Calculated properties

According to r2SCAN+rVV10 with HSE06 band edges, the point defect V_Hf in HfS3Sn [Pnma] (remark: further charges may be stable) has a number of singly occupied orbitals in the 0 charge state of 0.00, a number of singly occupied orbitals in the -2 charge state of 0.00, a number of singly occupied orbitals in the -3 charge state of 1 and a number of singly occupied orbitals in the -4 charge state of 0.00.